Formula & Space group & System & Theory & Result & experimental value \\
\hline
Li2RbPSeS3 & Cm & - & GGA-PBEsol & bulk modulus B 29 GPa & - \\
ordered In0.2Ga0.8P0.2As0.8 & R3m, #160 & at 2 GPa & HSE & cell length a 4.008 Å; unit-cell parameter c 49.32 Å; ρ 5.261 g/cm³; mean nearest-neighbor separation 2.429 Å; shortest In–neighbor distance in the first coordination shell 2.539 Å; maximum distance from In to its first-shell neighbors 2.608 Å & - \\
calcium titanium oxide (CaTiO3) & R3c, #161 & - & r²SCAN & formation energy from the elements -3.44 eV atom⁻¹ & CaTiO3 (perovskite, Pnma): formation enthalpy -397 kcal/mol (298 K) \\
Sc2ZnSiO6 & R3, #146 & - & r²SCAN+D3(BJ) & formation energy from the elements -3.11 eV atom⁻¹ & - \\